| Crystal | Symmetry | Functional | Result |
|---|---|---|---|
| MgTaN2 | I41/amd | r²SCAN | rms thermal displacement of Mg atoms parallel to c at 298 K 0.068 Å; square root of the mean-square displacement (MSD) of Mg along an axis normal to c at 298 K 0.058 Å; rms thermal displacement of Ta atoms parallel to c at 298 K 0.056 Å; square root of the mean-square displacement (MSD) of Ta along an axis normal to c at 298 K 0.054 Å; rms thermal displacement of N atoms parallel to c at 298 K 0.062 Å; square root of the mean-square displacement (MSD) of N along an axis normal to c at 298 K 0.057 Å |
| CaSnN₂ | R3̄m | r²SCAN | rms thermal displacement of Ca atoms parallel to c at 298 K 0.071 Å; square root of the mean-square displacement (MSD) of Ca along an axis normal to c at 298 K 0.068 Å; rms thermal displacement of Sn atoms parallel to c at 298 K 0.059 Å; square root of the mean-square displacement (MSD) of Sn along an axis normal to c at 298 K 0.055 Å; rms thermal displacement of N atoms parallel to c at 298 K 0.067 Å; square root of the mean-square displacement (MSD) of N along an axis normal to c at 298 K 0.066 Å |
| Sr3Al4O9 | P-1 | r²SCAN | rms displacement of O along the a axis at 298 K 0.099 Å; root-mean-square displacement of oxygen atoms along b at 298 K 0.094 Å; rms thermal displacement of O atoms parallel to c at 298 K 0.096 Å |
| YPaS₄ | C2/m | r2SCAN+rVV10 | rms displacement of Y along the a axis at 298 K 0.148 Å; root-mean-square displacement of yttrium atoms along b at 298 K 0.085 Å; rms thermal displacement of Y atoms parallel to c at 298 K 0.088 Å; rms displacement of Pa along the a axis at 298 K 0.123 Å; root-mean-square displacement of protactinium atoms along b at 298 K 0.071 Å; rms thermal displacement of Pa atoms parallel to c at 298 K 0.085 Å |
| YAgTeS | R3̄m | r2SCAN+rVV10 | rms thermal displacement of S atoms parallel to c at 298 K 0.094 Å; square root of the mean-square displacement (MSD) of S along an axis normal to c at 298 K 0.100 Å |
| Ba6PdS5 | C2/m | r2SCAN+rVV10 | rms displacement of Ba along the a axis at 298 K 0.104 Å; root-mean-square displacement of barium atoms along b at 298 K 0.104 Å; rms thermal displacement of Ba atoms parallel to c at 298 K 0.104 Å; rms displacement of Pd along the a axis at 298 K 0.134 Å; root-mean-square displacement of palladium atoms along b at 298 K 0.133 Å; rms thermal displacement of Pd atoms parallel to c at 298 K 0.134 Å |
| Rb2ZnH4 | Pnma | r²SCAN | rms displacement of H along the a axis at 298 K 0.212 Å; root-mean-square displacement of hydrogen atoms along b at 298 K 0.215 Å; rms thermal displacement of H atoms parallel to c at 298 K 0.218 Å |
| Ba2Ca2BiAsO | I4mm | r2SCAN+rVV10 | rms thermal displacement of As atoms parallel to c at 298 K 0.100 Å; square root of the mean-square displacement (MSD) of As along an axis normal to c at 298 K 0.097 Å; rms thermal displacement of O atoms parallel to c at 298 K 0.119 Å; square root of the mean-square displacement (MSD) of O along an axis normal to c at 298 K 0.089 Å |
| huntite-type GAB | - | r²SCAN | rms thermal displacement of O atoms parallel to c at 298 K 0.080 Å; square root of the mean-square displacement (MSD) of O along an axis normal to c at 298 K 0.068 Å |
| ordered In₀.₂₅Ga₁.₇₅O₃ | P1̄ | r²SCAN | rms displacement of In along the a axis at 298 K 0.062 Å; root-mean-square displacement of indium atoms along b at 298 K 0.065 Å; rms thermal displacement of In atoms parallel to c at 298 K 0.065 Å; rms displacement of Ga along the a axis at 298 K 0.066 Å; root-mean-square displacement of gallium atoms along b at 298 K 0.066 Å; rms thermal displacement of Ga atoms parallel to c at 298 K 0.063 Å |
| SrAg₆O₄ | Pnna | r²SCAN | rms displacement of O along the a axis at 298 K 0.134 Å; root-mean-square displacement of oxygen atoms along b at 298 K 0.125 Å; rms thermal displacement of O atoms parallel to c at 298 K 0.127 Å |
| MgRuSn₄ | I4/mcm | r²SCAN | rms thermal displacement of Mg atoms parallel to c at 298 K 0.087 Å; square root of the mean-square displacement (MSD) of Mg along an axis normal to c at 298 K 0.107 Å; rms thermal displacement of Ru atoms parallel to c at 298 K 0.075 Å; square root of the mean-square displacement (MSD) of Ru along an axis normal to c at 298 K 0.067 Å; rms thermal displacement of Sn atoms parallel to c at 298 K 0.087 Å; square root of the mean-square displacement (MSD) of Sn along an axis normal to c at 298 K 0.082 Å |